Simulation summary

DFT (r2SCAN) run on Ir2NbTi [P4/mmm], (1 0 0) facet, TiNb termination above 2 Ir finished: work function = 3.8 eV